DFT results

r2SCAN+rVV10 predicts that the 121Sb Mössbauer spectrum of Au2PdSb6 (P-31m) has an isomer shift against InSb (Sb) of -1.94 mm/s, a quadrupole coupling (Sb) of -1.88 mm/s, a field gradient Vzz (Sb) of 4.29 ×10²¹ V/m² and a field gradient's asymmetry (Sb) of 0.94. DFT-r2SCAN predicts that the 121Sb Mössbauer spectrum of VTiSb (Pmmn) has an isomer shift against InSb (Sb) of 2.40 mm/s, a quadrupole coupling (Sb) of -0.83 mm/s, a field gradient Vzz (Sb) of 1.90 ×10²¹ V/m² and a field gradient's asymmetry (Sb) of 0.37. DFT-r2SCAN gives the 121Sb Mössbauer spectrum of Ni2Fe3Sb(PO4)6 (R3) an isomer shift against InSb (Sb) of 9.45 mm/s, a quadrupole coupling (Sb) of 0.03 mm/s, a field gradient Vzz (Sb) of -0.063 ×10²¹ V/m² and a field gradient's asymmetry (Sb) of 0.00. DFT-r2SCAN predicts that the 121Sb Mössbauer spectrum of InNi7Sb2 (I4/mmm) has an isomer shift against InSb (Sb) of 2.19 mm/s, a quadrupole coupling (Sb) of 3.41 mm/s, a field gradient Vzz (Sb) of -7.78 ×10²¹ V/m² and a field gradient's asymmetry (Sb) of 0.00. r2SCAN+rVV10 gives the 121Sb Mössbauer spectrum of La3SbP2 (Immm) an isomer shift against InSb (Sb) of 0.91 mm/s, a quadrupole coupling (Sb) of 0.95 mm/s, a field gradient Vzz (Sb) of -2.16 ×10²¹ V/m² and a field gradient's asymmetry (Sb) of 0.66. r2SCAN+rVV10 gives the 121Sb Mössbauer spectrum of AlBa2SbSe5 (Cmc21) an isomer shift against InSb (Sb) of -7.48 mm/s, a quadrupole coupling (Sb) of 5.89 mm/s, a field gradient Vzz (Sb) of -13.4 ×10²¹ V/m² and a field gradient's asymmetry (Sb) of 0.02. DFT-r2SCAN predicts that the 121Sb Mössbauer spectrum of Sc4SbSe2 (Cmcm) has an isomer shift against InSb (Sb) of 1.68 mm/s, a quadrupole coupling (Sb) of -5.03 mm/s, a field gradient Vzz (Sb) of 11.5 ×10²¹ V/m² and a field gradient's asymmetry (Sb) of 0.79. r2SCAN+rVV10 predicts that the 121Sb Mössbauer spectrum of In3Sb (Pmmm) has an isomer shift against InSb (Sb) of -2.88 mm/s, a quadrupole coupling (Sb) of -6.70 mm/s, a field gradient Vzz (Sb) of 15.3 ×10²¹ V/m² and a field gradient's asymmetry (Sb) of 0.19. r2SCAN+rVV10 predicts that the 121Sb Mössbauer spectrum of Ba2SbO2SBr (P21/m) has an isomer shift against InSb (Sb) of -1.01 mm/s, a quadrupole coupling (Sb) of 14.81 mm/s, a field gradient Vzz (Sb) of -33.8 ×10²¹ V/m² and a field gradient's asymmetry (Sb) of 0.12. DFT-r2SCAN gives the 121Sb Mössbauer spectrum of langasite-type Zn3La3Ge2SbO14 an isomer shift against InSb (Sb) of 7.96 mm/s, a quadrupole coupling (Sb) of 0.67 mm/s, a field gradient Vzz (Sb) of -1.53 ×10²¹ V/m² and a field gradient's asymmetry (Sb) of 0.00. r2SCAN+rVV10 predicts that the 121Sb Mössbauer spectrum of IrLa3Sb (Pnma) has an isomer shift against InSb (Sb) of 1.20 mm/s, a quadrupole coupling (Sb) of -1.63 mm/s, a field gradient Vzz (Sb) of 3.71 ×10²¹ V/m² and a field gradient's asymmetry (Sb) of 0.28. DFT-r2SCAN gives the 121Sb Mössbauer spectrum of AuNdSb (P63/mmc) an isomer shift against InSb (Sb) of 1.29 mm/s, a quadrupole coupling (Sb) of 4.79 mm/s, a field gradient Vzz (Sb) of -10.9 ×10²¹ V/m² and a field gradient's asymmetry (Sb) of 0.00.